Calculated properties

crystal  symmetry  case  method  remark  net spin moment of the cell [μB]  largest spin moment on one atom [μB]
CdZnI4  P-4m2  Ga substituting for Zn, 1 in 4  r²SCAN+rVV10  doubtful: the moment doesn't fit the electron count, so bands are partly filled on this k-mesh  0.777  0.229
hexagonal InGaO3  P63/mmc  Ni substituting for In, 1 in 6  HSE06  -  1  1.006
Cd3SeTe2  #186  Sb replacing Te (site 2 of 2), 1-in-12 replacement  HSE06  doubtful: a missing or small moment may come from starting with too little spin, or none  0.000  0.000
ordered Mg0.125Cd0.75Zn0.125Se  #119  Sb replacing Se (next to 3 Cd and 1 Mg), 1-in-16 replacement  r²SCAN+rVV10  doubtful  1  0.323